Computed values

RPBE//rev-vdW-DF2 run on dissociation of adsorbed HCOOH into adsorbed HCOO and H on Ru(10-15) with 1.8 preadsorbed Cp ligands per nm², supercell area of 1.69 nm² finished: activation energy from the adsorbed reactant = 0.36 eV, transition-state energy relative to the separately adsorbed products = 1.78 eV
rev-vdW-DF2 run on the reaction Si2H6* → 2 SiH3* on Co/Si-terminated CoSi(100) precovered with 3.4 CO per nm², 1.17 nm² cell (remark: this method missed its lab check on clean surfaces' barriers; it may split as it lands) finished: activation energy from the adsorbed reactant = 0.53 eV
optB88-vdW//rev-vdW-DF2 run on the reaction C2* → 2 C* on Al/Cu-terminated θ-CuAl2(101) (remark: the same calculation in rev-vdW-DF2 missed its lab check; the surface itself rearranges) finished: activation energy from the adsorbed reactant = 1.45 eV
r2SCAN+rVV10//rev-vdW-DF2 run on reaction Ir(MeCp)(cod)* → Ir(cyclo[C(CH2)CHCHCHCH])(cod)* + H* on Ir(211), cod: 1,5-cyclooctadiene (remark: the same calculation in rev-vdW-DF2 missed its lab check; an adsorbate's ring lies on the surface, and has nearly left its metal) finished: activation energy from the adsorbed reactant = 0.44 eV
optB88-vdW//rev-vdW-DF2 run on the reaction Al(CH3)Cl* → AlCl* + CH3* on Al-terminated NiAl(100) (remark: the same calculation in rev-vdW-DF2 missed its lab check) finished: activation energy from the adsorbed reactant = 0.47 eV
RPBE//rev-vdW-DF2 run on the reaction RhCl3* → RhCl2* + Cl* on Rh(111) precovered with 7.0 CH3 per nm², 1.01 nm² cell (remark: the saddle has no imaginary mode on a rigid slab) finished: activation energy from the adsorbed reactant = 0.54 eV, transition-state level on the energy profile, with the gas-phase reactant as zero = -0.80 eV
optB88-vdW//rev-vdW-DF2 run on H2O* → OH* + H* on Mo(110) already carrying 1.7 × 10¹⁴ C6H6/cm², supercell area of 1.75 nm² (remark: the same calculation in rev-vdW-DF2 missed its lab check on clean surfaces' barriers) finished: activation energy from the adsorbed reactant = 0.44 eV, transition-state energy relative to the separately adsorbed products = 1.83 eV
optB88-vdW//rev-vdW-DF2 run on reaction Hf(N(CH3)2)2CpN* → Hf(N(CH3)2)2(Cp)* + N* on Hf/N-terminated HfN(100) (remark: the same calculation in rev-vdW-DF2 missed its lab check; only an estimate, as no saddle converged) finished: activation energy from the adsorbed reactant = 2.27 eV